compound, symmetry, system, method, result
VTaS2Se2, -, "two-dimensional crystal, in the TaNbS2Se2 lattice", GGA-PBEsol, average nearest-neighbor distance ⟨dNN⟩ 2.439 Å; vertical distance between the top and bottom atoms 3.302 Å; average distance from the V site to its 6 nearest neighbors 2.430 Å
ScB2N3, Fmm2, on the lattice of AlB2N3, rev-vdW-DF2, average nearest-neighbor distance ⟨dNN⟩ 1.477 Å; average distance from the Sc site to its 3 nearest neighbors 1.867 Å
NbNaCl6, -, "two-dimensional crystal, in-plane strain: -3%, biaxial", GGA-PBEsol, average nearest-neighbor distance ⟨dNN⟩ 2.402 Å
brucite-type H2CoO2, -, "(0001)-plane biaxial strain: +1.6%, cell clamped out of plane", r²SCAN+rVV10, average nearest-neighbor distance ⟨dNN⟩ 1.195 Å; smallest first-neighbour distance of oxygen 0.969 Å; maximum distance from O to its first-shell neighbors 0.969 Å